Ga2Al2B3P7 (#44) by r²SCAN -> frequency of the lowest Γ-point optical mode (negative values denote imaginary frequencies) 90.56 1/cm